Computed values

Within rev-vdW-DF2, the reaction Hf(NH3)Cp2Cl* → Hf(NH2)Cp2Cl* + H* on Hf/N-terminated HfN(100) (remark: this method missed its lab check) is found to have an activation energy from the adsorbed reactant of 0.80 eV.

Within optB88-vdW//rev-vdW-DF2, AlHI(ads) → AlI(ads) + H(ads) on Al/Cu-terminated θ-CuAl2(101) (remark: the same calculation in rev-vdW-DF2 missed its lab check; the saddle has no imaginary mode on a rigid slab) is found to have an activation energy from the adsorbed reactant of 0.29 eV.

the reaction MoHCp(CO)3* → MoCp(CO)3* + H* on Mo(110) precovered with 11.4 O per nm² (1.75 nm² cell) was studied in r2SCAN+rVV10//rev-vdW-DF2 (remark: the same calculation in rev-vdW-DF2 missed its lab check on clean surfaces' barriers; a bond is so stretched that an adsorbate may be little more than its pieces; it may split as it lands; the layer has a lower arrangement that the search missed), where its activation energy from the adsorbed reactant equals 0.64 eV.

the reaction H2O2* → 2 OH* on Rh(111) precovered with 2.5 Me-amd per nm² (1.57 nm² cell, Me-amd: N,N'-dimethylacetamidinate) was studied in r2SCAN+rVV10//rev-vdW-DF2 (remark: the same calculation in rev-vdW-DF2 missed its lab check on clean surfaces' barriers; the slab's lower magnetic state isn't used), where its activation energy from the adsorbed reactant equals 0.06 eV and its Ea,rev (from separately adsorbed products) equals 3.11 eV.